Calculated properties

LaTiRh [P4/nmm, #129] was studied in r²SCAN, where its absorption of a small sphere in water (400 to 700 nm) equals 13 μm²/μm³ and its absorption of a small sphere in water (700 to 1350 nm) equals 5.6 μm²/μm³.
Within r²SCAN, Sc(TeO3)Cl [Pnma, #62] is found to have an energy of formation of -2.2 eV per atom.
La2PdPt3Ge4 [P-4m2, #115] was studied in r²SCAN, where its volume equals 19 Å³ per atom.
Within r2SCAN+rVV10, C3H8O6P2Zn [P2_1/c, #14] is found to have an elastic constant (C44) of 9.9 GPa, an elastic constant (C55) of 20.4 GPa, an elastic constant (C66) of 19.8 GPa, an elastic constant (C15) of -2.2 GPa, an elastic constant (C25) of -5.3 GPa and an elastic constant (C35) of -17.5 GPa.
Ba2InGa4Sn3 [P-4m2, #115] was studied in r²SCAN, where its electrons per atom (filled shells, Ga 4s) equals 1.3, its band centre from the Fermi level (filled shells, Ga 4s) equals -6.36 eV, its electrons per atom (filled shells, Ga 4p) equals 2.2, its band centre from the Fermi level (filled shells, Ga 4p) equals -3.45 eV, its electrons per atom (filled shells, Sn 5s) equals 1.3 and its band centre from the Fermi level (filled shells, Sn 5s) equals -7.66 eV.
Within r²SCAN, the 119Sn Mössbauer parameters of CuMnSn2Se5 [Cmc2_1, #36] is found to have a mean isomer shift against CaSnO3 or SnO2 of 3.07 mm/s.
LaNbO3(TeO3) [P-1, #2] was studied in r²SCAN, where its electrons per atom (filled shells, Te 5s) equals 1.4, its band centre from the valence band top (filled shells, Te 5s) equals -7.94 eV, its electrons per atom (filled shells, Te 5p) equals 1.9, its band centre from the valence band top (filled shells, Te 5p) equals -4.27 eV, its electrons per atom (filled shells, O 2p) equals 4.9 and its band centre from the valence band top (filled shells, O 2p) equals -2.34 eV.
CrNbF6 [I4/mmm, #139] was studied in r2SCAN+U, where its net moment equals 0.0 μB per atom.
Within r²SCAN, Sr2Ca8Mg [C2/m, #12] is found to have a nearest neighbours (Ca–Mg) of 3.43 Å, a nearest neighbours (Ca–Ca) of 3.71 Å and a nearest neighbours (Sr–Ca) of 3.86 Å.
Within r²SCAN, Na2AgRhF8 [Cmmm, #65] is found to have an electron density of states mass of 18 m_e, an effective density of conduction states at 300 K of 2e+21 per cm³, a distance to the next conduction band of its spin of 0.68 eV, a hole mass of 5.2 m_e, a hole density of states mass of 6.8 m_e and an effective density of valence states at 300 K of 4.5e+20 per cm³.
Pu3Br3F5 [P-62m] was studied in r2SCAN+U, where its nearest neighbours (Pu–F) equals 2.38 Å and its nearest neighbours (Pu–Br) equals 2.91 Å.
Li4CaCu3F12 [Im-3] was studied in r²SCAN, where its volume equals 10 Å³ per atom.
Within r²SCAN, TbCu(SO4)(OH)3 [Pnma, #62] is found to have an elastic constant (C11) of 122 GPa, an elastic constant (C12) of 64.0 GPa, an elastic constant (C13) of 55.1 GPa, an elastic constant (C22) of 155 GPa, an elastic constant (C23) of 60.0 GPa and an elastic constant (C33) of 138 GPa.
Within HSE06, Rb2Pt3NpS6 [Fmmm, #69] is found to have a calculated band gap of 2.1 eV.
Within r²SCAN, La2Pt6Al [P-3m1, #164] is found to have a volume of 19 Å³ per atom.
C15H9F3O2 [P2_1, #4] was studied in HSE06, where its calculated least direct gap equals 4.07 eV and its calculated band gap with spin-orbit coupling equals 4.03 eV.